[r2SCAN meta-GGA] orthorhombic WCu5 [Amm2]: mass per unit volume = 11.19 g/cm³, average nearest-neighbor distance = 2.518 angstrom, lattice constant a = 4.249 angstrom, b lattice parameter = 2.518 angstrom, lattice parameter c = 13.91 angstrom, mean Cu-site bond distance (CN = 12) = 2.594 angstrom
[HSE06 hybrid DFT] SnPb2STe2 [C2/m], C2/m order: mass per unit volume = 7.301 g/cm³, average nearest-neighbor distance = 3.045 angstrom, lattice constant a = 7.721 angstrom, b lattice parameter = 13.32 angstrom, lattice parameter c = 7.719 angstrom, β angle of the conventional unit cell = 109.9 deg